Simulation summary

Nb3MoN2 [No. 156] | PBEsol | DOS within ~0.2 eV of EF: 0.490 states/eV per atom | Voigt–Reuss–Hill shear modulus: 120.3 GPa | Young's modulus E in the Hill approximation: 312.4 GPa | C11: 434.3 GPa | C12: 129.4 GPa | C13: 192.3 GPa
In2CuGeO5 [No. 156] | BEEF-vdW (remark: doubtful: the cells may be in different spin or electronic states, so their differences needn't come from the stated change) | DOS within ~0.2 eV of EF: 0.399 states/eV per atom
Y3MnAl3Sn2 [P-62m] | r²SCAN | DOS within ~0.2 eV of EF: 0.498 states/eV per atom | spin polarization P close to the Fermi level: -11.98 % | maximum local spin moment: 3.319 μ_B
Nb2Co3Al3 [No. 99] | GAM | DOS within ~0.2 eV of EF: 0.765 states/eV per atom
TiTaFeCo [No. 216] | BLYP | DOS within ~0.2 eV of EF: 0.853 states/eV per atom | average electron speed at the Fermi level: 3.131 10⁵ m/s | spin polarization P close to the Fermi level: 45.92 % | maximum local spin moment: 0.981 μ_B
IrNiCu2 [No. 12], (100)-plane biaxial strain: +2%, cell clamped out of plane | r2SCAN+rVV10 | DOS within ~0.2 eV of EF: 0.986 states/eV per atom | average electron speed at the Fermi level: 2.834 10⁵ m/s
PdNi3Ge2 [No. 99] | r²SCAN | DOS within ~0.2 eV of EF: 0.193 states/eV per atom
In2AgAu3Sn3 [P3m1] | vdW-DF2 (remark: doubtful) | DOS within ~0.2 eV of EF: 0.317 states/eV per atom